Crystal; Case; Theory; Remark; net Mo GPC at 300 °C [atoms/nm²]; net Mo GPC at 400 °C [atoms/nm²]
thermal ALD of Mo on Mo(111) from MoCl5, then H2O; doses: 10 Pa for 2 s then 100 Pa for 10 s, with 5 s purges; a mean-field microkinetic model on r2SCAN+rVV10//rev-vdW-DF2 (worse than guessing on published processes); "this model missed its lab check; saturation is unsure, as dense layers rebuild the surface; no growth of Mo, with solid MoO2 favoured; that may be false, as this functional puts deposition too far uphill"; 0.00; 0.00